Calculated properties

C_O-H complex near the a-HfO<sub>2</sub>/a-In<sub>2</sub>O<sub>3</sub> interface, within non-crystalline In<sub>2</sub>O<sub>3</sub>, 2.3 Å from interface no. 1 by r²SCAN (remark: one site in one model; includes a wider rearrangement of the stack; an unsure charge correction; the passivant doesn't stay bonded at the defect; its depth differs with its charge; not checked against measurements) => E<sub>b</sub> (positive if bound) vs. interstitial H 4.9 Å into amorphous In<sub>2</sub>O<sub>3</sub>, E<sub>F</sub> at the valence band maximum of amorphous In<sub>2</sub>O<sub>3</sub> -1.03 eV, E<sub>bind</sub> (> 0 if bound) relative to interstitial H 4.9 Å into amorphous In<sub>2</sub>O<sub>3</sub>, E<sub>F</sub> at mid-gap (a-In<sub>2</sub>O<sub>3</sub>) -1.03 eV, E<sub>b</sub>(H) referenced to H interstitial 4.9 Å inside a-In<sub>2</sub>O<sub>3</sub>, bound > 0, E<sub>F</sub> = E<sub>C</sub> of a-In<sub>2</sub>O<sub>3</sub> -1.03 eV